DFT results

amorphous phase of InGaZnO<sub>4</sub>, reaction In-O + H2 → In-H + H-O of one molecule with one In-O bond, one 2.26 Å bond picked as representative, attacked In with 6 O and leaving O with 2 Zn + 2 In at 90°/99°/132° to the bond, unexposed site by r2SCAN+rVV10 (remark: a learned potential made the glass) → Bader charge of the attacked In 1.92 e, Bader charge of the leaving O -1.27 e